## MnFe2Co2 [Fmm2], +3.38% shear strain between [010] and [001]
SevenNet-0 (machine-learned potential) results
remark: doubtful: it relaxed to a cell whose proportions differ from the given one's by over 8%
E_strain: -12.38 meV per atom
tangential stress: 0.548 GPa